Simulation summary

At the CCSD(T)//ωB97X-D3(BJ) level, the gas-phase dissociation SbEt3 → SbEt2 + C2H5 (remark: not checked against measurements) shows a bond dissociation energy at 0 K of 2.38 eV.

At the ωB97M-V with measured sublimation enthalpies and rev-vdW-DF2's formation energy of the solid level, the reaction 3 MoI4(g) + 1/2 Si2Cl6(g) + 3/2 H2(g) → Mo3Si(s) + 6 I2(g) + 3 HCl(g) (remark: this method missed its lab check) shows a ΔH(298 K) of reaction of 1.00 eV.

At the r²SCAN+rVV10 level, the reaction Al-O + HF → Al-F + H-O of one molecule with one Al-O bond in amorphous HfAl2O5 (at one 1.8 Å bond picked for a low transition state, with the attacked Al bonded to 4 O, and the leaving O to 3 Al at angles of 120° and 131° to the bond, in the product) (remark: a learned potential made the glass; other bonds change too; the molecule falls apart with no barrier) shows an atoms-in-molecules (AIM) charge on the Al undergoing attack of 2.52 e, a Bader charge q(O) of the leaving atom of -1.53 e, a net Bader charge on the reacting molecule's F of -0.90 e and a net Bader charge on the transferring H of 0.65 e.

At the PBEsol on HSE06 geometries level, Cu_Ti in anatase TiO2 (I41/amd) (charge -1, spin 1, about D2d symmetry, nucleus: Ti with 6 O at 1.90 to 2.01 Å, 3.01 Å from the atom with the most spin, mean of 4 alike) (remark: not checked against measurements) shows an e²qQ/h of ⁴⁷Ti of -7.00 MHz.

At the PBE0-D3(BJ)//ωB97X-D3(BJ) level, the gas-phase reaction Al(CH3CH(CH3)O)(CH3)2 + Si(OH)(OSiH3)3 → Al(OSi(OSiH3)3)(CH3CH(CH3)O)(CH3) + CH4 (second reactant: a molecular model of a lone silanol; surface modeled: silica) (remark: not checked against measurements) shows an enthalpy of activation at 298 K (singlet pathway, from separated reactants) of -48.1 kJ/mol.

At the HSE06 on r²SCAN geometries level, the twin lamella three spacings thick on (111) in GaAs (F-43m) (both faces together) (remark: not checked against measurements) shows a fault energy per unit area of 42.9 mJ/m².

At the scalar-relativistic r²SCAN level, an isolated Cl⁰–Ni⁰ atom pair (lowest-energy electronic state found) shows an E(HOMO) at a distance of 0.2 Å of -4.13 eV, an E(HOMO) at a distance of 0.25 Å of -4.03 eV, an E(HOMO) at a distance of 0.3 Å of -3.72 eV, an E(HOMO) at a distance of 0.35 Å of -2.42 eV, an E(HOMO) at a distance of 0.4 Å of -2.20 eV and an E(HOMO) at a distance of 0.45 Å of -2.05 eV.

According to DFT-PBEsol, the 1/2⟨111⟩ 71° mixed dislocation in Mo (Im-3m) (Burgers vector 1/2⟨111⟩, line along ⟨111⟩, glide plane (110), dipole array with cores 22 Å apart) (remark: not checked against measurements) has a core energy for a core radius of one Burgers vector of 0.502 eV/Å, an E_core + Eel per unit length of dislocation of 1.577 eV/Å, a coefficient of ln(R/rc) in the elastic energy per unit length of 0.628 eV/Å and a dislocation excess volume per unit length of 2.9 Å³/Å.

According to ωB97M-V/SMD//B3LYP-D4 with no outer waters, the aqueous conversion of [VO(C2H5NO2)(OH)2(H2O)2]⁺ (distorted octahedral, singlet, ligand bound by 1 carboxyl O, protonated at amine N) to [VO2(C2H5NO2)(H2O)2]⁺ (trigonal bipyramidal, singlet, ligand bound by 1 carboxyl O, protonated at amine N) (balanced by liquid water; ligand, in any protonation state: glycinate) (remark: not checked against measurements) has a standard Gibbs energy difference (products − reactants) at 25 °C of -7.5 kJ/mol.

At the DFT (LDA) level, polar Pca2₁ HfO2 containing Gd on 6.25% of cation sites together with compensating O-site vacancies on 1.56% of O sites (biaxially strained (-3%) (001) film, one Hf30Gd2O63 special quasi-random supercell, monodomain state, direction 1 the long axis and direction 3 the polar axis, with P measured from fluorite) (remark: not checked against measurements) shows a stiffness coefficient C44 of 93 GPa, a stiffness coefficient C55 of 100 GPa and a stiffness coefficient C66 of 146 GPa.

At the DFT-r2SCAN level, Ta substituting for Hf at the I2 intrinsic stacking fault on (0001) in Hf (P63/mmc) (remark: this method missed its lab check) shows a change in fault energy per 1% of sites, estimated for a dilute random solid solution of -10.5 mJ/m².

According to RPBE on rescaled PBEsol geometries, the (210) face of W (Im-3m) (stepped surface with (110) terraces, unreconstructed) (remark: not checked against measurements) has a surface formation energy of 3.55 J/m². Experimentally, W (Im-3m) has a mean surface energy of 2.9 J/m² (crystal-vapor).

At the r²SCAN+rVV10//rev-vdW-DF2 level, the reaction Ru(C2H5)Cp(CO)2* → Ru(C2H4)Cp(CO)2* + H* on Ru(10-11) (remark: the same calculation in rev-vdW-DF2 missed its lab check) shows an activation barrier relative to the adsorbed reactant of 0.51 eV and a saddle-point energy with respect to the gaseous reactant of -3.40 eV.

According to scalar-relativistic LDA, an isolated Mg⁰–Zr⁰ atom pair (pair energy minus the sum of the isolated-atom energies, lowest state found) (remark: not checked against measurements) has an interatomic potential at 1.1 Å of 64.64 eV, an interatomic potential at 1.2 Å of 43.67 eV, an interatomic potential at 1.3 Å of 29.55 eV, an interatomic potential at 1.4 Å of 20.18 eV, an interatomic potential at 1.5 Å of 13.61 eV and an interatomic potential at 1.6 Å of 9.322 eV.

According to HSE06 on r²SCAN geometries, a Ga atom (neighbours O at 1.77, 1.82, 1.87 and 1.88 Å; nearest metal Ga at 2.80 Å; 5.43 Å from the defect) at an O vacancy holding one H (charge 0; as H on metal; the missing O was bonded to 3 Ga; nearest metals Ga at 1.7 Å, Ga at 1.8 Å, Ga at 2.4 Å, Ga at 3.0 Å and Ga at 3.2 Å) in Ga2O3 in the amorphous phase (remark: not checked against measurements; a learned potential made the glass; this method's Ga and In couplings were 30 to 70% too small in two measured radicals; the isotropic part lacks core polarization; this form is never the stable one in HSE06) has an isotropic ⁶⁹Ga hyperfine interaction A_iso of 24.5 MHz, a principal ⁶⁹Ga hyperfine coupling constant of smallest magnitude of 22.8 MHz, a ⁶⁹Ga hyperfine principal value (intermediate in magnitude) of 23.1 MHz and a largest-magnitude principal component of the gallium-69 hyperfine interaction of 27.7 MHz.

At the DFT-HSE06 level, N_O in o-HfO2 (Pca21) (charge +2, spin 1/2, on the O site with 3 Hf at a mean 2.10 Å, about C1 symmetry, nucleus: Hf with 7 O at 2.03 to 2.42 Å, 3.22 Å from the atom with the most spin) (remark: the electron may be partly the host's own; the isotropic part lacks core polarization) shows an isotropic hyperfine coupling constant of ¹⁷⁷Hf of 18.3 MHz and a ¹⁷⁷Hf dipolar HFC A_dip (A∥ = A_iso + 2A_dip) of 2.07 MHz.